Calculated properties

| Compound | System | Theory | Remark | Result |
|---|---|---|---|---|
| monoclinic HfO2(001) (aminated, bridging NH2: 3.8 nm⁻², bridging OH: 3.8 nm⁻²) | reaction Mo(CO)6 → MoC6O6* (in which its C bonds to the surface's O), lateral cell area 1.06 nm², under 10 Pa of gas | transition-state theory on optB88-vdW//r2SCAN+rVV10 | r2SCAN+rVV10 missed its lab check on sticking probabilities; the product can fall back, so it assumes a further step that takes 1 s; the slab has a lower form; with estimated vibrations | log10 of the net rate per site in s⁻¹, ignoring competing reactions (150 °C) -12.8; log10 of the net rate per site in s⁻¹, ignoring competing reactions (250 °C) -13.1; log10 of the net rate per site in s⁻¹, ignoring competing reactions (350 °C) -13.3; log10 of the net rate per site in s⁻¹, ignoring competing reactions (450 °C) -13.5 |
| tungsten (110) surface with an ordered (2×1) oxygen adlayer in three-fold hollows at half-monolayer coverage | tetrakis(dimethylamido)hafnium adsorbed on a full inhibitor layer of butanethiol (bound by BuSH → C4H9S* + ½ H2; 5.3 per nm²), less one molecule per cell,, lateral cell area 1.70 nm², under 10 Pa of gas | transition-state theory on r2SCAN+rVV10 | not checked against measurements; the reference layer relaxed to a lower form; with estimated vibrations | log10 of the equilibrium fractional coverage by the intact molecule, ignoring reactions (250 °C) -9.7 |
| amorphous SiO2 surface with an OH density of 4.1 nm⁻² | reaction C7H5O2* + H* → PhCOOH at a full inhibitor layer of benzoic acid (bound by PhCOOH + OH* → C7H5O2* + H2O; 3.4 per nm²), A = 1.45 nm² per cell | rev-vdW-DF2//r2SCAN+rVV10 | r2SCAN+rVV10 missed its lab check on layers' densities and losses; an unconfirmed saddle; one patch of a glass that a learned potential made; the slab has a lower form | activation barrier 0.75 eV; largest barrier from a minimum on the path itself 0.81 eV |
| pristine TiN(100) | reaction ZnEt2 → ZnEt* + Et* (ZnEt2 = diethylzinc) at a full inhibitor layer of aniline (bound by aniline → C6H6N* + ½ H2; 4.5 per nm²), less one molecule per cell,, lateral cell area 1.78 nm², under 10 Pa of gas | transition-state theory on optB88-vdW//r2SCAN+rVV10 | not checked against measurements; its electronic state is in doubt; with estimated vibrations | Arrhenius activation energy of the reaction from the adsorbed state (250 °C) 0.65 eV; log10 of the rate constant of the reaction from the adsorbed state in s⁻¹ (250 °C) 7.0; log10 of the forward rate per site in s⁻¹, ignoring the reverse reaction (250 °C) 2.5 |